DFT results

Within DFT (PBEsol), cubic GeHfO3 (Pm-3m) is found to have a calculated bandgap of 1.45 eV.
Rh2RuAl4 (R3m) (+2% biaxial strain in the (0001) plane) was studied in DFT (PBEsol), where its average volume per atom equals 14.8 Å³ per atom.